DFT results

When W$_4$Mn$_2$B (Fd$\bar{3}$m) is calculated with PBE, the lattice constant a is 11.47 Å.